Formula & Space group & Functional & Result \\
\hline
RbCd(CO$_3$)F & P-6c2, #188 & r2SCAN with spin–orbit coupling & spin splitting of the valence band 0.00 meV; magnitude of the conduction-band spin splitting 0.00 meV \\
Na4P4O8N4H4·2H2O & C2/c & r2SCAN with spin–orbit coupling & spin splitting of the valence band 0.00 meV; spin-splitting coefficient α$_{VB}$ 0.00 eV Å; magnitude of the conduction-band spin splitting 0.00 meV; conduction-band spin-splitting coefficient α 0.00 eV Å \\
(NH$_4$)$_2$In$_2$B$_2$P$_4$O$_{16}$(OH)$_2$ & P-1, #2 & r2SCAN with spin–orbit coupling & spin splitting of the valence band 0.00 meV; spin-splitting coefficient α$_{VB}$ 0.00 eV Å; magnitude of the conduction-band spin splitting 0.00 meV; conduction-band spin-splitting coefficient α 0.00 eV Å \\
SrCa$_2$H$_6$ & Immm, #71 & r2SCAN with spin–orbit coupling & spin splitting of the valence band 0.00 meV; spin-splitting coefficient α$_{VB}$ 0.00 eV Å; magnitude of the conduction-band spin splitting 0.00 meV; conduction-band spin-splitting coefficient α 0.00 eV Å \\
Rb2Se3O7 & P-1 & r2SCAN with spin–orbit coupling & spin splitting of the valence band 0.00 meV; spin-splitting coefficient α$_{VB}$ 0.00 eV Å; magnitude of the conduction-band spin splitting 0.00 meV; conduction-band spin-splitting coefficient α 0.00 eV Å \\
BaB$_2$Se$_4$ & Cc, #9 & r2SCAN with spin–orbit coupling & spin splitting of the valence band 19 meV; spin-splitting coefficient α$_{VB}$ 0.21 eV Å; magnitude of the conduction-band spin splitting 9 meV \\
NaCO2Cl & C2/m & r2SCAN with spin–orbit coupling & spin splitting of the valence band 0.00 meV; spin-splitting coefficient α$_{VB}$ 0.00 eV Å; magnitude of the conduction-band spin splitting 0.00 meV; conduction-band spin-splitting coefficient α 0.00 eV Å \\
TlPbGaS3 & Cmcm & r2SCAN with spin–orbit coupling & spin splitting of the valence band 0.00 meV; spin-splitting coefficient α$_{VB}$ 0.00 eV Å; magnitude of the conduction-band spin splitting 0.00 meV; conduction-band spin-splitting coefficient α 0.00 eV Å \\